DFT results

We ran r²SCAN on Al5As4InP2 in P3m1 ((0001) in-plane biaxial strain of -1%) and found that its calculated E_gap is 0.90 eV. When BBrO3Sn2 in P321 (in the Pb2BO3Br lattice) is calculated with DD-r²SCANH, the calculated E_gap is 4.19 eV. We ran PBEsol+SOC on Cu2In2Pd3 in C2/m and found that its calculated E_gap is 0.00 eV. We ran HSE06 on TiPtPb in F-43m and found that its calculated E_gap is 1.13 eV. When orthorhombic strontium stannate in Pnma is calculated with RS-DDH, the calculated E_gap is 4.39 eV. In the lab, it shows an optical gap of 4.06 eV (perovskite). We ran mTASK on C8H6N2O2Se4 in P-1 and found that its calculated E_gap is 1.27 eV. When C12Cl8N4S2 in C2/m (at 3 GPa) is calculated with HISS, the calculated E_gap is 1.38 eV. When RuSe4 in C2/m (-1.5% biaxial strain in the (001) plane) is calculated with HSE06, the calculated E_gap is 0.00 eV.